HfO<sub>2</sub>/SiO<sub>2</sub> gate stack on Si<sub>0.5</sub>Ge<sub>0.5</sub>(001) biaxially strained to Si, Ge atom (bonded to 3 Si at 2.37 to 2.40 Å and 1 Ge at 2.40 Å; 6.1 Å from the defect's centre; 7.4 Å into the Si0.5Ge0.5 from the Si0.5Ge0.5/SiO2 interface at the channel's upper face) at interstitial H (charge -1; 7.2 Å into the Si0.5Ge0.5 from the Si0.5Ge0.5/SiO2 interface at the channel's upper face) in a stack
functional: PBEsol ΔSCF on HSE06 geometries
remark: atoms' shifts narrowly missed their lab check; one small model of the interface; the alloy is an ordered stand-in
defect-induced shift in the Ge 2p binding energy of the same atom: -0.13 eV
Ge 2p ΔBE, initial-state part (with defect minus without, same atom): -0.13 eV
Ge 2p chemical shift due to final-state effects, relative to the same atom in the defect-free system: 0.00 eV

zinc-blende Si<sub>0.5</sub>Ge<sub>0.5</sub> (space group F-43m), (Sb<sub>Si</sub>–F<sub>i</sub>) defect complex, an ordered alloy, charge 0, atom: Ge with 3 Si at 2.39 to 2.41 Å, 1 Sb at 2.63 Å and 1 F at 3.06 Å, 2.6 Å from the defect
functional: PBEsol ΔSCF on r²SCAN geometries
remark: such values missed their lab check; one k-point can split like atoms by about 0.3 eV
change in germanium 2p binding energy from its perfect-crystal value: 0.18 eV

cubic C (space group Fd-3m), (Ge<sub>C</sub>–O<sub>C</sub>) defect complex, charge +2, atom: Ge with 3 C at 1.76 Å and 1 O at 1.82 Å, part of the defect
functional: PBEsol ΔSCF on r²SCAN geometries
remark: such values missed their lab check; one k-point can split like atoms by about 0.3 eV
Ge 2p core-level binding energy shift relative to substitutional Ge on the C site in charge state 0: 2.94 eV

GeO<sub>2</sub>/Ge(001) stack, Ge atom (bonded to 1 O at 1.78 Å and 3 Ge at 2.47 to 2.54 Å; 1.5 Å from the defect's centre; 1.2 Å into the Ge from the interface) at an O vacancy (charge 0; 0.1 Å into the amorphous GeO2 from the interface) in a stack
functional: r²SCAN ΔSCF on HSE06 geometries
remark: atoms' shifts narrowly missed their lab check; one small model of the interface
ΔE<sub>B</sub>(Ge 2p) referenced to the mean E<sub>B</sub> inside the Ge without the defect: 0.61 eV

α-Ge, (As<sub>Ge</sub>–v<sub>Ge</sub>) defect complex, at the measured lattice, charge -1, atom: Ge with 3 Ge at 2.45 to 2.46 Å and 1 As at 2.48 Å, 2.5 Å from the defect
functional: PBEsol ΔSCF on r²SCAN geometries
remark: such values missed their lab check; the ground state's spin is unsure; one k-point can split like atoms by about 0.3 eV
change in germanium 2p binding energy from its perfect-crystal value: -0.12 eV

alpha-Al<sub>2</sub>O<sub>3</sub> (space group R-3c), (Ge<sub>Al</sub>–La<sub>Al</sub>) defect complex, charge +1, atom: Ge with 6 O at 1.88 to 1.93 Å, part of the defect
functional: PBEsol ΔSCF on r²SCAN geometries
remark: such values missed their lab check
Ge 2p core-level binding energy shift relative to substitutional Ge on the Al site in charge state +1: -0.29 eV

HfO<sub>2</sub>/SiO<sub>2</sub> gate stack on Si<sub>0.75</sub>Ge<sub>0.25</sub>(001) biaxially strained to Si, Ge atom (bonded to 3 Si at 2.40 to 2.48 Å; 2.0 Å from the defect's centre; 7.4 Å into the Si0.75Ge0.25 from the Si0.75Ge0.25/SiO2 interface at the channel's lower face) at a Si vacancy (charge -1; spin moment 1 μB; 7.3 Å into the Si0.75Ge0.25 from the Si0.75Ge0.25/SiO2 interface at the channel's upper face) in a stack
functional: r²SCAN ΔSCF on HSE06 geometries
remark: atoms' shifts narrowly missed their lab check; one small model of the interface; the alloy is an ordered stand-in; the mean of any spin-split line
ΔBE(Ge 2p) vs. the interior average of defect-free Si<sub>0.75</sub>Ge<sub>0.25</sub>: -0.99 eV

pseudomorphic Si0.5Ge0.5 on Si(001), Ge atom (bonded to 1 H at 1.68 Å, 1 Si at 2.37 Å and 2 Ge at 2.40 to 2.41 Å; bonded to the added H; 7.5 Å into the Si0.5Ge0.5 from the other interface) at interstitial H (charge +1; 8.2 Å into the Si0.5Ge0.5 from the interface) in a stack
functional: HSE06 ΔSCF
remark: atoms' shifts narrowly missed their lab check; one small model of the interface
ΔBE(Ge 2p) vs. the interior average of defect-free Si<sub>0.5</sub>Ge<sub>0.5</sub>: 0.98 eV

cubic Y<sub>2</sub>O<sub>3</sub> (space group Ia-3), (Ge<sub>Y</sub>–Zr<sub>Y</sub>) defect complex, charge 0, on the Y site with 6 O at 2.28 Å and the Y site with 6 O at 2.25 to 2.33 Å, atom: Ge with 3 O at 2.00 to 2.06 Å, part of the defect
functional: r²SCAN ΔSCF
remark: such values missed their lab check
Ge 2p core-level binding energy shift relative to substitutional Ge on the Y site in charge state +1: -1.57 eV
Ge 2p initial-state CLS vs. Ge_Y (q = +1): -1.46 eV
final-state contribution to the Ge 2p core-level shift relative to Ge on the Y site in charge state +1: -0.11 eV

A-La<sub>2</sub>O<sub>3</sub>, (Ge<sub>La</sub>–N<sub>O</sub>) defect complex, charge 0, on the O site with 4 La at 2.37 to 2.45 Å, atom: Ge with 1 N at 1.80 Å and 3 O at 1.81 to 1.87 Å, part of the defect
functional: HSE06 ΔSCF on r²SCAN geometries
remark: such values missed their lab check
Ge 2p core-level binding energy shift relative to substitutional Ge on the La site in charge state +1: -0.79 eV

monoclinic ZrO2 (space group P21/c), Ge on Zr's site next to Ge on Zr's site, charge 0, atom: Ge with 5 O at 1.83 to 1.95 Å, part of the defect
functional: HSE06 ΔSCF on r²SCAN geometries
remark: such values missed their lab check
Ge 2p core-level binding energy shift relative to substitutional Ge on the Zr site in charge state 0: 0.04 eV

Al<sub>2</sub>O<sub>3</sub>/Ge(001) stack, Ge atom (bonded to 1 O at 1.84 Å and 3 Ge at 2.49 to 2.55 Å; 0.0 Å from the defect's centre; 0.3 Å into the Ge from the interface) at a Ge dangling bond (backed by three Ge) (charge +1; 0.3 Å into the Ge from the interface) in a stack
functional: r²SCAN ΔSCF on HSE06 geometries
remark: atoms' shifts narrowly missed their lab check; one small model of the interface; includes a wider rearrangement of the stack; a final state kept from drawing electrons into an empty level
defect-induced shift in the Ge 2p binding energy of the same atom: 1.13 eV